rev-vdW-DF2 predicts that a single O adatom on bare NiAl(110) (remark: the same calculation in r2SCAN+rVV10 missed its lab check on barriers) has an adatom migration barrier for hopping in the most favorable direction of 0.933 eV.

LAK on r2SCAN geometries predicts that an O atom (bonded to 1 In and 2 Zn; to 2 In and 2 Zn without the defect; 3.50 Å from the defect) at an O vacancy (charge +2; the missing O was bonded to 1 Ga and 3 Zn; nearest metals Zn at 2.1 Å, Zn at 2.3 Å, Ga at 2.9 Å, Zn at 2.9 Å and Zn at 3.4 Å) in amorphous indium gallium zinc oxide with an atomic ratio of In:Ga:Zn = 1:1:2 (remark: such values missed their lab check; a learned potential made the glass) has a ¹⁷O quadrupolar coupling constant C_Q of 2.67 MHz.

ωB97M-V/SMD//B3LYP-D4 with 12 explicit outer waters and a learned potential's vibrations predicts that the aqueous conversion of [Au(C2H7NO)2(H2O)]³⁺ (square planar, singlet, ligand bound by 1 alcohol OH and 2 amine N, protonated at alcohol O and coordinated alcohol O) to [Au(C2H7NO)2(H2O)2]³⁺ (square planar, singlet, ligand bound by 2 amine N, protonated at alcohol O ×2) (balanced by liquid water; ligand, in any protonation state: ethanolamine) (remark: not checked against measurements; unsure by about 10 kJ/mol) has a standard free energy change ΔG° at 25 °C of 9.0 kJ mol⁻¹.

HSE predicts that a complex of a C atom occupying a N lattice site and a Ga atom occupying an Al lattice site in w-aluminum nitride (charge +1, spin 1, about C1 symmetry, nucleus: N with 4 Al at 1.85 to 1.93 Å, 3.14 Å from the atom with the most spin) has an integrated p spin density inside the atomic PAW sphere of 0.042 electrons.

HSE06 on r2SCAN geometries gives a Zn atom (bonded to 4 O; 2.49 Å from the defect) at interstitial H (charge -1; as a hydroxyl; nearest metals Zn at 2.5 Å, Zn at 2.6 Å, In at 2.8 Å, Ga at 2.9 Å and Zn at 3.1 Å) in InGaZnO4 (amorphous, low density, 5.24 g/cm³) (remark: such values missed their lab check; a learned potential made the glass; the structure isn't a minimum in HSE06; metals trap two of the electrons, and in HSE06 such forms are almost never as stable as charge +1) a ⁶⁷Zn quadrupole coupling C_Q (eQV_zz/h) of -24.1 MHz.

r2SCAN+rVV10 predicts that the reaction O-H* + SiH2Cl2 → O-SiH2Cl* + HCl (first ligand exchange) on hydroxylated bixbyite In2O3(111) at a bridging-OH density of 3.4 nm⁻² (periodic cell with a 1.78 nm² cross section) (remark: not checked against measurements; includes a rearrangement of the surface) has an energy change on reactant adsorption (adsorbed minus separated) of -1.68 eV.

r2SCAN+rVV10 predicts that the reaction Si-O + HCl → Si-Cl + H-O of one molecule with one Si-O bond in amorphous Si4O5N2 (at the bond with the lowest transition state found) (remark: barely checked against measurements; a learned potential made the glass; probably about 0.2 eV too low, to judge by coupled cluster on molecules) has an E_a (from the molecule's lowest state next to the bond) of 0.52 eV.

transition-state theory on ωB97M-V//PBE0-D3(BJ) predicts that the gas-phase reaction AlMeCl2 + NH3 → AlCl2(NH2) + CH4 (remark: not checked against measurements; the barrier from the reactants' complex may be much higher) has a decadic logarithm of the rate per molecule (s⁻¹) at T = 200 °C with 100 Pa of the co-reactant of -0.3, a decadic logarithm of the rate per molecule (s⁻¹) at T = 300 °C with 100 Pa of the co-reactant of 0.1 and a decadic logarithm of the rate per molecule (s⁻¹) at T = 400 °C with 100 Pa of the co-reactant of 0.4.

r2SCAN+rVV10 predicts that HBr adsorbed on hydroxylated MgO(111), with 13.1 bridging OH per nm² (coverage 1.09 per nm², reacted: split into Br (unbound) and H (on O), 1 Br-H bond opened) (remark: not checked against measurements; other products may be lower) has an energy change on reactive adsorption of the gas-phase molecule (negative if exothermic) of -1.28 eV.

r2SCAN+rVV10 on r2SCAN geometries predicts that interstitially incorporated Ni in amorphous Y2Si2O7 (average of the lowest-energy sites of the cells) (remark: not checked against measurements; a learned potential made the glass) has a (2+/3+) triple donor level above the valence band of 0.24 eV, a (+/2+) double donor level above the valence band of 2.35 eV, a (0/+) donor level above the valence band of 2.98 eV and a (−/0) acceptor level above the valence band of 3.46 eV.

LC-ωPBE-D3(BJ)/SMD//B3LYP-D4 with no outer waters gives the formation of [PdBr(H2O)3]⁺ from [Pd(H2O)4]²⁺ and Br⁻ in water with loss of H2O (remark: the same calculation in ωB97M-V/SMD missed its lab check; the method's mean absolute error on like measurements is 10.4 log units) a log10 of the association constant at 25 °C of 16.0.

transition-state theory on PBEsol with r2SCAN+rVV10's prefactor predicts that Cr adatom at a close-packed W(110) step (remark: the same calculation in r2SCAN+rVV10 missed its lab check on barriers; functionals disagree on its spin) has a terrace hopping rate per path at 25 °C of 990 s⁻¹, a terrace hopping rate per path at 100 °C of 78000 s⁻¹, a terrace hopping rate per path at 250 °C of 1.2e+07 s⁻¹ and a terrace hopping rate per path at 400 °C of 1.8e+08 s⁻¹.

r2SCAN+rVV10 predicts that perovskite-type KTaO3 ((110) film at 0% biaxial strain, space group Pm-3m) (remark: not checked against measurements) has an average K bond length of 2.816 Å, a shortest K–X bond (X = any bonded atom) of 2.816 Å, an ECN of K of 12.0, a largest potassium shift from the ideal position of 0.00 Å, an average Ta bond length of 1.991 Å and a shortest Ta–X bond (X = any bonded atom) of 1.991 Å.

PBEsol ΔSCF on r2SCAN+rVV10 geometries predicts that an N atom (bonded to 2 C and Hf) of intact adsorbed Hf(NEtMe)4 on clean (0001) surface of β-Si3N4 (adsorption density 0.67 nm⁻²) (remark: not checked against measurements; the surface is metastable, as it has a lower form; partly dissociated, with a bond stretched by over 18%) has a ΔBE(N 1s) relative to N bonded to 2 C and 1 Hf in Hf(NEtMe)4(g) of 0.53 eV.

r2SCAN+rVV10 on rescaled PBEsol geometries gives the Ru solute atom at the (111) surface of iridium (Ir) (space group No. 225) (unreconstructed vicinal (332) surface, close-packed B-type steps (triangular microfacet), terrace width 12.5 Å, one Ru atom per 8.1 Å of step length) (remark: this method missed its lab check; relaxed with another moment than this method's; a lower electronic state may be missing) a terrace-to-step segregation energy (lowest-energy site on each, positive for enrichment at steps) of 0.11 eV, a change in step line energy upon Ru segregation from the terrace to the step edge of -14 meV/Å, a base-10 logarithm of the occupation of the most favourable step site relative to the most favourable terrace site (dilute Boltzmann approximation, 25 °C) of 1.9, a base-10 logarithm of the occupation of the most favourable step site relative to the most favourable terrace site (dilute Boltzmann approximation, 200 °C) of 1.2 and a base-10 logarithm of the occupation of the most favourable step site relative to the most favourable terrace site (dilute Boltzmann approximation, 400 °C) of 0.8.

DD-PBE0 on HSE06 geometries predicts that Fe on La's site in hexagonal La2O3 (space group P-3m1) (charge +2, spin 7/2, about Cs symmetry, nucleus: O with 1 Fe at 1.91 Å and 3 La at 2.48 to 2.62 Å, 1.91 Å from the atom with the most spin, mean of 2 alike) has a ¹⁷O isotropic hyperfine coupling constant of -6.93 MHz, a uniaxial hyperfine constant b of the oxygen-17 nucleus (A∥ = a + 2b) of -0.95 MHz, an electric quadrupole interaction constant eQV_zz/h of O-17 of -1.77 MHz and a spin density integrated over the atom's Voronoi cell of 0.195 electrons.